GaCrV₆ in Pm3̄, cubic was studied in DFT (r2SCAN), where its bulk modulus B equals 171 GPa.

The (121) surface of Ag4Cu4Al8Te15Se in P1 was studied in DFT (r2SCAN), where its E_surf equals 0.39 J m⁻².

Within the study of adsorption in HSE06+D4 (starting from r2SCAN's structures), the (010) surface of wurtzite-stannite Cu2ZnGeS4 in Pmn21 is found to have a ΔE_ads of H (HSE06-D4) of 1.15 eV.

Within DFT (r2SCAN), Al₄Ce in I4/mmm, tetragonal is found to have a mass density of 4.00 g/cc, a decomposition energy (negative if stable) of 29 meV per atom, a cohesive energy per atom of 4.01 eV per atom and a density of states at the Fermi level of 0.74 per eV per atom. Experimentally, it has a density of 4.253 g/cm³ (tetragonal, X-ray density).

Within DFT (r2SCAN), W₁₃Ti₃ in Amm2, orthorhombic is found to have a net spin moment of 0.00 μB/atom.

A (001) slab of AgNiC₄N₄ in Cmcm, orthorhombic was studied in the study of adsorption in HSE06+D4 (starting from r2SCAN+rVV10's structures), where its HSE06-D4 adsorption energy of CO equals -0.14 eV.

Within DFT (r2SCAN), In₂AgSbTe₂ in Cm, monoclinic (remark: no self-trapped carrier was found) is found to have a self-trapped hole (STH) binding energy of 0.00 eV.

Within r2SCAN+rVV10, the (10-11) surface of wurtsalt ZnZrN2 in P3m1 (remark: may be polar) is found to have an E_surf of 1.86 J m⁻².